1. H-passivated Si(111) (initially one H per top-layer Si) with HF added at a coverage of 1.7 nm⁻², recoil ejection of Si from the surface, kick along the outward normal to the Si atom and not to its ligands, which has 1 Si-Si, 2 Si-F and 1 Si-H bonds to the surface or its ligands and lies 0.65 Å below the highest atom, 1.15 nm² cell at 0 K: r²SCAN (remark: this method missed its lab check on differences between elements' cohesive energies) energy cost of removing a neutral silicon atom with all atomic positions fixed 15.32 eV
2. glassy In$_2$O$_3$, reaction In-O + H2S → In-SH + H-O of one molecule with one In-O bond, product structure, from one representative bond of length 2.15 Å between the attacked In (bound to 6 O) and the departing O (bound to 3 In, at 90° and 119° to the bond): r²SCAN+rVV10 (remark: a learned potential made the glass; other bonds change too; the molecule falls apart with no barrier) In(attacked)–O(leaving) distance 3.38 Å, distance of the molecule's sulfur atom from the attacked indium atom 2.57 Å, S(molecule)–H(transferred) distance 2.68 Å, distance between the leaving-group oxygen and the transferring hydrogen 0.99 Å
3. wurtzite AlN (P63mc), Mg on Al's site next to Ti on Al's site, charge +1, spin 1/2, about Cs symmetry: r²SCAN on HSE06 geometries net unpaired spin on all aluminum atoms combined -0.01 electrons, net unpaired spin on all magnesium atoms combined 0.02 electrons, net unpaired spin on all nitrogen atoms combined 0.98 electrons, net unpaired spin on all titanium atoms combined 0.00 electrons
4. interstitial H near the interface of SiO2 on relaxed Si0.75Ge0.25(001), 0.2 Å into the Si0.75Ge0.25 from interface 1, bonded to 2 Si at charge +1, bonded to 1 Si at charge -1, Fermi level at the VBM of Si0.75Ge0.25, against H2 molecules: HSE (remark: one site in one model; its depth differs with its charge; not checked against measurements) E$_f$ (q = -1) 1.91 eV
5. gold (Fm$\bar{3}$m, cubic), free-standing 1.19 nm thick (111) film, thickness: 5 atomic layers, top-side adsorbate: ordered F at 6.8 atoms/nm², temperature: 300 K, transport direction: [1$\bar{2}$1]: RPBE on rescaled r²SCAN geometries (remark: not checked against measurements) G$_{ball}$/W (ΔE$_F$ = -0.2 eV) 10.5 G₀/nm, G$_{ball}$/W (ΔE$_F$ = -0.1 eV) 10.8 G₀/nm, G$_{ball}$/W (ΔE$_F$ = +0.1 eV) 11.4 G₀/nm, G$_{ball}$/W (ΔE$_F$ = +0.2 eV) 11.2 G₀/nm
6. freestanding HfO$_2$ membrane with (001) faces and 6 cation layers, derived from the monoclinic P21/c polymorph, 2×1 cell, bare, 1 Ba_Hf + 1 V_O per 53 Å² cell, dopants in the second cation layer: one-shot HSE06 on r²SCAN+rVV10 orbitals and geometries (remark: the same calculation in r2SCAN+rVV10 missed its lab check) ΔE$_{seg}$(Ba) relative to the central layer, negative favors segregation -1.460 eV per Ba
7. 4H-carborundum (P6$_3$mc, hexagonal), Zn$_{Si}$ defect, hexagonal Si site, spin moment 1 μB in charge state -1 and 0 μB in charge state -2: DD-r²SCAN (remark: such values missed their lab check) reorganisation energy λ for q = -1, starting at the q = -2 equilibrium geometry 0.35 eV, Huang–Rhys factor on the q = -1 potential energy surface, starting from the q = -2 structure 6.6, effective mode energy in charge state -1, one-dimensional -1/-2 configuration coordinate 45 meV, reorganisation energy λ for q = -2, starting at the q = -1 equilibrium geometry 0.43 eV, Huang–Rhys factor on the q = -2 potential energy surface, starting from the q = -1 structure 7.2, effective mode energy in charge state -2, one-dimensional -1/-2 configuration coordinate 53 meV
8. rutile titanium(IV) oxide, Os$_{Ti}$ defect, charge +2, spin 1, about C2h symmetry, nucleus: O with 1 Os at 1.90 Å and 2 Ti at 2.07 Å, 1.9 Å from the atom with the most spin, mean of 2 alike: DD-PBE0 on HSE06 geometries isotropic ¹⁷O hyperfine constant A$_{iso}$ -0.27 MHz, anisotropic ¹⁷O hyperfine coupling constant b (A∥ = a + 2b) -5.70 MHz, oxygen-17 quadrupole coupling constant (QCC) -3.16 MHz, spin density integrated over the atom's Voronoi cell 0.062 electrons
9. an O vacancy near the interface of amorphous Al2O3 on ZnO(11-20), 3.8 Å into the ZnO from interface 1, total charge 0, reaction: the O vacancy + H2 → 2 H on its cations: r²SCAN + transition-state theory with a kT/h prefactor (remark: one path at one site in one model; not checked against measurements) log10 of the ZPE-corrected reverse rate constant in s⁻¹ at 125 °C -5.9, log10 of the ZPE-corrected reverse rate constant in s⁻¹ at 400 °C 2.0
10. (101) face of α-cristobalite (SiO$_2$) bearing 4.9 single silanols (≡Si–OH) per square nanometre, reaction O-Pd(acac)* + N2H4 → O-Pd(NHNH2)* + Hacac (co-reactant's ligand exchange; following O-H* + Pd(acac)2 → O-Pd(acac)* + Hacac; the grafted Pd is bonded to one O and one OH of the surface), in-plane supercell area of 1.63 nm²: HSE06-D3(BJ)//r²SCAN+rVV10 with a ωB97M-V cluster correction (remark: r2SCAN+rVV10 missed its lab check on barriers; a barrierless path may exist) activation energy E$_a$ measured from the adsorbed state 1.68 eV, energy of the transition state with respect to the infinitely separated reactants 0.02 eV, E(TS) − E(adsorbed products) 0.01 eV
11. an O dangling bond (backed by one Si) with added F near the interface of SiO2 on the polar faces of 4H-SiC, 3.3 Å into the amorphous SiO2 from interface 1, the Si face, (0001), of 4H-SiC against SiO2: HISS (remark: one site in one model; shallow levels aren't counted; a lower structure may be missing; the passivant doesn't stay bonded at the defect; the defect moves or rebonds away from this site; a charge that is stable in HSE06 wasn't tried in r2SCAN; its depth differs with its charge) q(E$_F$ = E$_{VBM}$), 4H-SiC 1 e, thermodynamically stable charge state with the Fermi level at the 4H-SiC CBM -2 e
12. adsorbed (CH$_3$)$_3$CNH$_2$ on Ru(0001) bearing 2.9 preadsorbed trimethylenemethane (tmm) units per nm², 1.02 nm² cell, tmm: trimethylenemethane: rev-vdW-DF2 (remark: this method missed its lab check on clean surfaces; it binds differently on the clean surface) change in E$_{ads}$ with respect to the pristine surface (positive = less strongly bound) 1.05 eV
13. sublimation Ti2(C6H15NSi)2(NMe2)4(s) → Ti2(C6H15NSi)2(NMe2)4(g) (C6H15NSi has SMILES CC[Si]([N-2])(CC)CC), molecular crystal in the P21/c structure, primitive cell of 2 formula units: rev-vdW-DF2 (remark: this method missed its lab check on differences between like compounds) change in zero-point vibrational energy (ZPVE) upon sublimation -0.1 kJ mol⁻¹
14. H-passivated InN(0001), reaction GaCl(g) + H* → GaHCl* (insertion in a surface bond) at a surface In atom, H coverage of 3/4 monolayer, surface supercell of 1.30 nm²: rev-vdW-DF2//r²SCAN+rVV10 (remark: not checked against measurements) E$_{ads}$ before reaction (negative = bound) -1.57 eV, reaction energy with the separated reactants as the zero of energy, to the product -1.54 eV
15. β-Ga2O3 (C2/m), N on O's site next to a vacancy of O, on the O site with 4 Ga neighbours at a mean 2.01 Å and the O site with 4 Ga neighbours at a mean 2.01 Å, net spin 1 μB at charge +2 and 0 μB at charge +1, in a metastable form at charge +2: HSE (remark: such values missed their lab check) spectral width of the emission at T = 0 K (e⁻ capture, initial q = +2) 0.57 eV
16. gas-phase ligand exchange Ti(N(CH3)2)3Cp + SiH2Cl2 → Ti(N(CH3)2)2CpCl + SiH2ClN(CH3)2: transition-state theory with Eckart tunneling on PW6B95-D3(BJ)//ωB97X-D3(BJ) (remark: not checked against measurements) log₁₀ of the second-order rate constant (cm³ molecule⁻¹ s⁻¹) in the infinite-pressure limit at 100 °C -20.0, log₁₀ of the second-order rate constant (cm³ molecule⁻¹ s⁻¹) in the infinite-pressure limit at 200 °C -19.5, log₁₀ of the second-order rate constant (cm³ molecule⁻¹ s⁻¹) in the infinite-pressure limit at 300 °C -19.2, log₁₀ of the second-order rate constant (cm³ molecule⁻¹ s⁻¹) in the infinite-pressure limit at 400 °C -18.9